Formula & Symmetry & Case & Method & Result \\
\hline
K6CuSi2O8 & P-1 & - & r2SCAN+rVV10 & average volume per atom 16.6 Å³ per atom \\
TiGeO3 & R-3 & O vacancy & the study of a defect (r2SCAN+rVV10, against HSE06's band edges) & formation energy of the defect with the Fermi level at mid-gap, under growth conditions that favour it 2.35 eV \\
TmNiSn & No. 62 & - & r²SCAN & shear modulus 47 GPa; Young's modulus (Y) 122 GPa \\
MnPt2Se6 & No. 12 & - & r²SCAN & maximum magnetic moment on an individual atom 3.29 μ_B; magnetization 0.00 T; magnetic energy difference ΔE = E_other − E_FM (lowest-energy other order) -1 meV per magnetic atom \\
AgHg2GaSe4 & No. 121 & (001) facet & r2SCAN+rVV10 & surface energy 0.25 J/m^2 \\
Cu5V2O10 & No. 2 & - & r2SCAN+U & ΔE_f -1.43 eV per atom \\
ZnNi3B4O10 & No. 1 & - & the RPA on the spins' coupling (on r2SCAN+U's orbitals) & RPA ferromagnetic stabilization energy -2 meV per magnetic atom \\
Ag2CuSbS4 & No. 82 & - & HSE06 with spin-orbit coupling & ΔE_g (smallest vertical gap minus band gap, HSE06 with SOC) 0.00 eV; decrease in the HSE06 bandgap on including SOC 0.01 eV \\
BaSn3S4 & No. 6 & - & HSE06 & computed bandgap energy 1.27 eV \\
MgCoAs2O7 & No. 14 & - & r2SCAN+U & net spin moment 0.00 Bohr magnetons per atom \\
Mg3AlN & No. 221 & (111) facet & r²SCAN & surface energy 0.91 J/m^2 \\
sulfur & No. 154 & - & r2SCAN+rVV10 & net spin moment 0.00 Bohr magnetons per atom \\
ZrWO4 & No. 13 & - & HSE06 & computed bandgap energy 1.51 eV \\
Rh6Ga5 & Immm & - & r²SCAN & decomposition energy for Ga(s) release 1.44 eV per Ga atom \\
ZrNF & P21/c & - & AFQMC on cohesion (with the RPA's size correction) & atomisation energy per atom calculated with AFQMC 6.775 eV per atom; relative correlation contribution to the cohesive energy 34 % \\
Hf2CoAs & No. 11 & (20-1) facet & r²SCAN & work function φ 3.82 eV \\